Calculated properties

Ti2ZnGe3 (Amm2), (111) surface by r2SCAN => surface energy 1.3 J/m2
Ba₂Ag₂Te₃ (C2/m, #12), (403̄) facet by r2SCAN (remark: perhaps lowered by a distortion) => surface energy 0.3 J/m2